Computed values

compound & symmetry & system & theory & remark & result \\
\hline
Co4Pd & P-3m1 & - & PBEsol & - & E$_{form}$ 0.07 eV atom⁻¹ \\
Y$_{8}$Si$_{5}$As & I$\bar{4}$ & neutral vacancy on the Si sublattice (V$_\text{Si}$) (site 1 of 2), supercell of 28 atoms & OFR2 & - & average DOS within approximately ±0.4 eV of the Fermi level 0.735 states/eV per atom \\
Ca2Au3InGa4 & P-4m2 & neutral Ca-on-Au antisite (5-fold site), 30-atom cell & r2SCAN & - & average outward relaxation of the first-neighbor shell around the defect 0.342 angstrom; maximum host-atom displacement Δr$_{max}$ 0.442 angstrom \\
ZrNbAlC & P-3m1 & Si substituting for Al, 1 in 8 & r2SCAN & - & substitution energy E$_{sub}$ -0.19 eV \\
WGe2 & I4/mmm & Si substituting for Ge, 1 in 18 & PBEsol & - & substitution energy E$_{sub}$ -0.50 eV \\
RbK2P & Fm-3m & (110) surface, 8.4 Å film & LDA & doubtful: it includes the strain energy of another functional's geometry & surface formation energy 0.37 J m⁻² \\
Cu$_{2}$SrO$_{3}$ & Cmmm & substitutional Hf impurity at the Sr site (Hf$_\text{Sr}$), 1 out of 6 & PBEsol & - & average DOS within approximately ±0.4 eV of the Fermi level 0.326 states/eV per atom \\
Re3P4 & P-1 & neutral Re vacancy (6-fold site), 35-atom cell & r2SCAN & - & average outward relaxation of the first-neighbor shell around the defect -0.005 angstrom; maximum host-atom displacement Δr$_{max}$ 0.104 angstrom \\
AuY$_{2}$Si$_{2}$ & P4/mbm & (100) surface plane, 6.8 Å thick film & PBEsol & - & surface formation energy 1.41 J m⁻² \\
LiRbCsSb & P2$_{1}$/m & - & HSE06 & - & calculated E$_{gap}$ 1.49 eV \\
SrLu$_{2}$O$_{4}$ (strontium lutetium oxide) & Cmcm & neutral Lu-on-Sr antisite (Lu$_\text{Sr}$), 28-atom simulation cell, with respect to the elemental phases & PBEsol+D3(BJ) & doubtful: it includes the strain energy of another functional's geometry & E$_{form}$ 0.82 eV \\
Hf3TiSe8 & R-3m & neutral Se interstitial, 24-atom cell & rev-vdW-DF2 & doubtful: the cell, or its vacuum, may be too small for this result & average DOS within approximately ±0.4 eV of the Fermi level 0.179 states/eV per atom \\
ordered Sn$_{6}$Ge$_{0.5}$Si$_{0.5}$O$_{8}$ & P3m1 & neutral vacancy on the Sn sublattice (V$_\text{Sn}$) (site 1 of 4), supercell of 30 atoms & HSE06 & - & calculated largest energy gap near the Fermi level 1.831 eV; calculated ε(lowest unoccupied) − ε(highest occupied) 0.000 eV \\
BaMnWO6 & P312 & - & PBEsol+DMFT & - & largest screened d-shell local moment in the paramagnetic phase 2.949 Bohr magnetons; largest unscreened (instantaneous) d-shell local moment 3.152 Bohr magnetons \\
InSbTe$_{2}$ & R$\bar{3}$m & (10$\bar{1}$0) surface plane, 7.7 Å thick film & PBEsol & - & surface formation energy 0.35 J m⁻² \\
Ga$_{2}$InTeSe$_{2}$ & Cm & freestanding sheet, layer number N = 1 & PBE0@PBE & - & calculated E$_{gap}$ 2.67 eV \\